First-principles data

Formula; Symmetry; Theory; Remark; Mean atomic volume [A^3/atom]
Ti7Cr6; R-3m, #166; DFT-r2SCAN; -; 14.2
Cu4Mo3WO14; P1, #1; DFT-PBEsol; doubtful: the cell isn't fully relaxed; 12.2
V2CrCo; P4/mmm, #123; DFT-r2SCAN; doubtful; 12.1
In2Ga3PAs4; Imm2; DFT-HSE06; -; 24.5